C15 ScAl2, +4.5% biaxial strain parallel to (001) by WC -> volume 19.2 Å³/atom
SnCd2SeTe2 [P-3m1, #164] by PET-OMat-S (machine-learned potential) (remark: without LO-TO splitting) -> highest zone-center phonon 138 cm-1